[PBEsol + Kubo-Greenwood] NiSi2 (Fm-3m), random distribution of silicon vacancies, c = 12.1/100 per lattice site, or 18% relative to Si sites only, static ions, directional average (remark: not checked against measurements; not fully relaxed): ρ_res = 120 μΩ-cm, ρ_res/c (c = defect concentration) = 9.9 μΩ cm per % of sites
[LDA + Kubo-Greenwood on PBEsol geometries] Co (P6_3/mmc), randomly distributed substitutional P on Co sites, 12.0 defects per 100 lattice sites, initialized ferromagnetically, no phonons, orientationally averaged, Mott two-current model without spin mixing (remark: not checked against measurements; spin mixing could raise it): ρ_res = 70.9 μΩ-cm, ρ_res/c (c = defect concentration) = 5.9 μΩ cm per % of sites
[r²SCAN + Kubo-Greenwood on PBEsol geometries] Al (Fm-3m), randomly distributed substitutional Si on Al sites, 2.9 defects per 100 lattice sites, static lattice, directionally averaged (remark: not checked against measurements): ρ_res = 2.0 μΩ-cm, ρ_res/c (c = defect concentration) = 0.69 μΩ cm per % of sites
[r²SCAN + Kubo-Greenwood on PBEsol geometries] Ni2Al3 (P-3m1), randomly placed Ni atoms on Al sites, 6.0 per 100 lattice sites, or 10% of the Al sites, atoms at rest, averaged over directions (remark: not checked against measurements): ρ_res = 57.2 μΩ-cm, ρ_res/c (c = defect concentration) = 9.5 μΩ cm per % of sites
[r²SCAN + Kubo-Greenwood on PBEsol geometries] W2N (I4_1/amd), random distribution of nitrogen vacancies, c = 3.1/100 per lattice site, or 9% relative to N sites only, static ions, directional average (remark: not checked against measurements): ρ_res = 45.4 μΩ-cm, ρ_res/c (c = defect concentration) = 15 μΩ cm per % of sites
[LDA + Kubo-Greenwood on PBEsol geometries] HfSi (Pnma), randomly placed Hf atoms on Si sites, 6.2 per 100 lattice sites, or 12% of the Si sites, atoms at rest, averaged over directions (remark: not checked against measurements; spin-orbit coupling, which is left out, would probably raise it): ρ_res = 168 μΩ-cm, ρ_res/c (c = defect concentration) = 27 μΩ cm per % of sites
[PBEsol + Kubo-Greenwood] Mo2N (I4_1/amd), randomly distributed substitutional Al on Mo sites, c = 3.1/100 per lattice site, or 5% relative to Mo sites only, static ions, directional average (remark: not checked against measurements; the perfect host distorts too; even the perfect host changes shape in PBEsol, so it may not keep this structure): ρ_res = 71.0 μΩ-cm, ρ_res/c (c = defect concentration) = 23 μΩ cm per % of sites
[LDA + Kubo-Greenwood on PBEsol geometries] CuAl2 (I4/mcm), O atoms randomly occupying interstitial sites, 11.9 defects per 100 lattice sites, static lattice, directionally averaged (remark: not checked against measurements; a cell changed shape, which a film might not allow): ρ_res = 58.5 μΩ-cm, ρ_res/c (c = defect concentration) = 4.9 μΩ cm per % of sites
[LDA + Kubo-Greenwood on PBEsol geometries] Al3Lu (Pm-3m), randomly placed Lu atoms on Al sites, 5.8 per 100 lattice sites, or 8% of the Al sites, atoms at rest, averaged over directions (remark: not checked against measurements): ρ_res = 72.4 μΩ-cm, ρ_res/c (c = defect concentration) = 13 μΩ cm per % of sites
[r²SCAN + Kubo-Greenwood on PBEsol geometries] Al6Re (Cmcm), random distribution of rhenium vacancies, c = 6.1/100 per lattice site, or 43% relative to Re sites only, static ions, directional average (remark: not checked against measurements; the perfect host distorts too): ρ_res = 86.1 μΩ-cm, ρ_res/c (c = defect concentration) = 14 μΩ cm per % of sites
[PBEsol + Kubo-Greenwood] amorphous CoSi2 (a-CoSi2), melt-quenched, frozen ions (remark: the same calculation in r2SCAN missed its lab check on glasses; the true value may be far higher, owing to localization; such Si-rich glasses come out far too low; not fully relaxed; a learned potential made the glass): electrical resistivity in the T → 0 limit = 288 μΩ-cm
[LDA + Kubo-Greenwood on PBEsol geometries] amorphous RhSi (a-RhSi), melt-quenched, frozen ions (remark: the same calculation in r2SCAN missed its lab check on glasses; the true value may be far higher, owing to localization; not fully relaxed; a learned potential made the glass): electrical resistivity in the T → 0 limit = 309 μΩ-cm